We ran G₀W₀@r2SCAN on MgCN2 in R-3m, #166 (start: r²SCAN) and found that its least direct gap by G0W0 from r2SCAN is 7.25 eV and its excess of the least direct gap over the band gap by G0W0 from r2SCAN is 0.51 eV.
When CaMgP2Se6 in R3, #146 is calculated with G₀W₀@r2SCAN, the least direct gap by G0W0 from r2SCAN is 3.74 eV and the excess of the least direct gap over the band gap by G0W0 from r2SCAN is 0.00 eV.